Simulation summary

* CrAgP2Se6, nanosheet, +1.2% in-plane uniaxial strain perpendicular to the shortest lattice vector: LDA net magnetic moment 0.30 μB per atom
* MnGeO4 (space group Cmmm): GGA-PBEsol (remark: not the ground state) net magnetic moment 0.50 μB per atom
* AlRuAuCo (space group Pmmm), pressure: 9 GPa: LDA net magnetic moment 0.46 μB per atom
* Ni3Pt2Fe5 (space group P4/mmm), (001)-plane biaxial strain: -0.5%: WC net magnetic moment 1.59 μB per atom
* AlGaCo2O5 (space group P63/mmc): PBE+U net magnetic moment 0.00 μB per atom
* PdCo (space group C2/m): AM05 net magnetic moment 1.10 μB per atom [measured: PdCo (phase not stated): saturation moment per atom = 1.16 μB]
* TaFeBa2O6 (space group P4/mmm), (001)-plane biaxial strain: -3%: rev-vdW-DF2+U (remark: not the ground state) net magnetic moment 0.50 μB per atom
* cubic CrN: GGA-PBE (remark: not the ground state) net magnetic moment 1.25 μB per atom
* MgMnOSe (space group Pm), +1% biaxial strain in the (010) plane: GGA-PBEsol net magnetic moment 0.00 μB per atom
* ZrFe6Si6 (space group Cmmm), +1.5% uniaxial strain along [1-100]: GGA-PBE (remark: doubtful) net magnetic moment 0.00 μB per atom
* V9Zr3Ge10 (space group Cm): GGA-PBE net magnetic moment 0.03 μB per atom
* MnRh (space group Pm-3m): optB88-vdW net magnetic moment 2.03 μB per atom